diffusion Monte Carlo on cohesion (with LDA's fixed nodes) run on K₂Se₂ (space group P6̄2m, no. 189) finished: diffusion Monte Carlo cohesive energy = 2.84 eV/atom
diffusion Monte Carlo on cohesion (with LDA's fixed nodes) run on LiH (space group Fm-3m) finished: diffusion Monte Carlo cohesive energy = 2.46 eV/atom; vs expt.: cohesive energy 467.56 kJ/mol (298 K)
diffusion Monte Carlo on cohesion (with LDA's fixed nodes) run on alpha-SrSiO3 (space group C2/c) finished: diffusion Monte Carlo cohesive energy = 6.264 eV/atom
diffusion Monte Carlo on cohesion (with LDA's fixed nodes) run on AlAsO₄ (space group I4̄, no. 82) finished: diffusion Monte Carlo cohesive energy = 5.19 eV/atom
diffusion Monte Carlo on cohesion (with LDA's fixed nodes) run on PbFCl-type BaBrF finished: diffusion Monte Carlo cohesive energy = 4.88 eV/atom
diffusion Monte Carlo on cohesion (with LDA's fixed nodes) run on ilmenite-type MgTiO₃ finished: diffusion Monte Carlo cohesive energy = 5.99 eV/atom
diffusion Monte Carlo on cohesion (with LDA's fixed nodes) run on Ba₃SiS₅ (space group Pnma, no. 62) finished: diffusion Monte Carlo cohesive energy = 4.85 eV/atom
diffusion Monte Carlo on cohesion (with LDA's fixed nodes) run on BaP₈ (space group P1̄, no. 2) finished: diffusion Monte Carlo cohesive energy = 3.57 eV/atom
diffusion Monte Carlo on cohesion (with LDA's fixed nodes) run on Cs₂Ba₂O₃ (space group R3̄m, no. 166) finished: diffusion Monte Carlo cohesive energy = 3.96 eV/atom
diffusion Monte Carlo on cohesion (with LDA's fixed nodes) run on K₂TeCl₆ (space group P2₁/c, no. 14) finished: diffusion Monte Carlo cohesive energy = 2.76 eV/atom
diffusion Monte Carlo on cohesion (with LDA's fixed nodes) run on CaSbS2Br (space group C2/m) finished: diffusion Monte Carlo cohesive energy = 3.70 eV/atom
diffusion Monte Carlo on cohesion (with LDA's fixed nodes) run on BaBOF₃ (space group P2₁/c, no. 14) finished: diffusion Monte Carlo cohesive energy = 5.76 eV/atom
diffusion Monte Carlo on cohesion (with LDA's fixed nodes) run on SrCa₂P₂ (space group P3̄m1, no. 164) finished: diffusion Monte Carlo cohesive energy = 3.75 eV/atom
diffusion Monte Carlo on cohesion (with LDA's fixed nodes) run on CaC2-III (space group C2/m) finished: diffusion Monte Carlo cohesive energy = 5.92 eV/atom
diffusion Monte Carlo on cohesion (with LDA's fixed nodes) run on KAl₃Si₃O₁₀(OH)₂ (space group Cc, no. 9) finished: diffusion Monte Carlo cohesive energy = 5.92 eV/atom
diffusion Monte Carlo on cohesion (with LDA's fixed nodes) run on SrS₂ (space group I4/mcm, no. 140) finished: diffusion Monte Carlo cohesive energy = 4.15 eV/atom